Simulation summary

Calculations on the reaction N-H* + As(NMe2)3 → N-As(NMe2)2* + HNMe2 (first ligand exchange) on β-phase Si3N4(0001) at coverages of 6.0 NH2 nm⁻² and 6.0 NH nm⁻² (periodic cell with a 1.50 nm² cross section) with r²SCAN+rVV10 yield a H-N distance at the transition state (a bond that the reaction forms) of 1.12 Å, a As-N distance at the transition state (a bond that the reaction forms) of 2.44 Å, a N-H distance at the transition state (a bond that the reaction breaks) of 1.56 Å and a As-N distance at the transition state (a bond that the reaction breaks) of 2.07 Å.
With r²SCAN+rVV10, we obtain for the reaction O-W(NtBu)2(NMe2)* + NH3 → O-W(NtBu)(NH2)(NHtBu)(NMe2)* (addition across a double bond; following O-H* + W(NtBu)2(NMe2)2 → O-W(NtBu)2(NMe2)* + HNMe2; the grafted W is bonded to one O of the surface) on α-cristobalite SiO2(101) with 4.9 single silanols per nm² (1.63 nm² cell) a H-N distance at the transition state (a bond that the reaction forms) of 1.19 Å, a W-N distance at the transition state (a bond that the reaction forms) of 2.74 Å, a N-H distance at the transition state (a bond that the reaction breaks) of 1.43 Å and a lower bound on the transition state's imaginary frequency of 1063 cm-1.
With r²SCAN+rVV10, we obtain for the reaction N-H* + Zr(NMe2)4 → N-Zr(NMe2)3* + HNMe2 (first ligand exchange) on TiN(111), with a full layer of NH in the places of the next N (0.93 nm² cell) (remark: crowded by its periodic images) a H-N distance at the transition state (a bond that the reaction forms) of 1.53 Å, a Zr-N distance at the transition state (a bond that the reaction forms) of 3.28 Å, a N-H distance at the transition state (a bond that the reaction breaks) of 1.13 Å, a Zr-N distance at the transition state (a bond that the reaction breaks) of 2.31 Å and a lower bound on the transition state's imaginary frequency of 116 cm-1.